Computed values

Formula	Symmetry	Case	Method	Result
Pb₃TiO₅	#4	Li interstitial	the study of a defect (r²SCAN, against HSE06's band edges)	defect formation energy at mid-gap under the most favorable growth conditions 0.96 eV; midgap interstitial formation energy E_form relative to the elemental phase -1.29 eV
ordered ScSe₀.₂₅S₀.₇₅	#65	-	DFT-LDA	shear modulus 59 GPa; Young's modulus 150 GPa